First-principles data

r²SCAN+rVV10 predicts that Ba₂IrGe (Cm) has a PDOS(E_F) of barium 5d orbitals per eV per atom of Ba of 0.68, a PDOS(E_F) of iridium 5d orbitals per eV per atom of Ir of 0.82, a PDOS(E_F) of germanium 4s orbitals per eV per atom of Ge of 0.060 and a PDOS(E_F) of germanium 4p orbitals per eV per atom of Ge of 0.55. r2SCAN gives manganese mononitride (P6₃/mmc) a PDOS(E_F) of manganese 3d orbitals per eV per atom of Mn of 0.31 and a PDOS(E_F) of nitrogen 2p orbitals per eV per atom of N of 0.17. r2SCAN predicts that CeSnOS₂ (P4/nmm) has a PDOS(E_F) of cerium 5d orbitals per eV per atom of Ce of 0.051, a PDOS(E_F) of cerium 4f orbitals per eV per atom of Ce of 3.41, a PDOS(E_F) of tin 5s orbitals per eV per atom of Sn of 0.30, a PDOS(E_F) of tin 5p orbitals per eV per atom of Sn of 0.15, a PDOS(E_F) of oxygen 2p orbitals per eV per atom of O of 0.036 and a PDOS(E_F) of sulfur 3p orbitals per eV per atom of S of 0.25. r2SCAN predicts that CaCu5-type LaCo5 (P6/mmm) has a PDOS(E_F) of lanthanum 5d orbitals per eV per atom of La of 0.44, a PDOS(E_F) of lanthanum 4f orbitals per eV per atom of La of 0.077 and a PDOS(E_F) of cobalt 3d orbitals per eV per atom of Co of 0.71. r²SCAN+rVV10 gives Ba₃Cu (Cmcm) a PDOS(E_F) of barium 5d orbitals per eV per atom of Ba of 0.59 and a PDOS(E_F) of copper 3d orbitals per eV per atom of Cu of 0.031. r2SCAN gives Li₉SrCd₃ (C2/m) a PDOS(E_F) of strontium 4d orbitals per eV per atom of Sr of 0.85 and a PDOS(E_F) of cadmium 4d orbitals per eV per atom of Cd of 0.006. r2SCAN gives VCr₂Ga (P4₂/mmc) a PDOS(E_F) of vanadium 3d orbitals per eV per atom of V of 0.62, a PDOS(E_F) of chromium 3d orbitals per eV per atom of Cr of 0.36, a PDOS(E_F) of gallium 4s orbitals per eV per atom of Ga of 0.023 and a PDOS(E_F) of gallium 4p orbitals per eV per atom of Ga of 0.19. r2SCAN predicts that NiPd₂ (Immm) has a PDOS(E_F) of nickel 3d orbitals per eV per atom of Ni of 0.90 and a PDOS(E_F) of palladium 4d orbitals per eV per atom of Pd of 0.59. r2SCAN predicts that BaSr2Zn (P4mm) has a PDOS(E_F) of barium 5d orbitals per eV per atom of Ba of 0.88, a PDOS(E_F) of strontium 4d orbitals per eV per atom of Sr of 0.56 and a PDOS(E_F) of zinc 3d orbitals per eV per atom of Zn of 0.006. r2SCAN gives Sr4ZnIn (P4/mmm) a PDOS(E_F) of strontium 4d orbitals per eV per atom of Sr of 0.50, a PDOS(E_F) of zinc 3d orbitals per eV per atom of Zn of 0.005, a PDOS(E_F) of indium 5s orbitals per eV per atom of In of 0.046 and a PDOS(E_F) of indium 5p orbitals per eV per atom of In of 0.48. r2SCAN predicts that ordered Ba₀.₅Sr₁.₅Mg (P4/mmm) has a PDOS(E_F) of barium 5d orbitals per eV per atom of Ba of 0.47 and a PDOS(E_F) of strontium 4d orbitals per eV per atom of Sr of 0.66. r2SCAN predicts that VCrPd₄ (P4/mmm) has a PDOS(E_F) of vanadium 3d orbitals per eV per atom of V of 1.86, a PDOS(E_F) of chromium 3d orbitals per eV per atom of Cr of 1.09 and a PDOS(E_F) of palladium 4d orbitals per eV per atom of Pd of 0.55.